Computed values

Calculations on N3Cl (Cmc21) (at a pressure of 1 GPa) with rev-vdW-DF2 yield a mean atomic volume of 15.5 Å³/atom.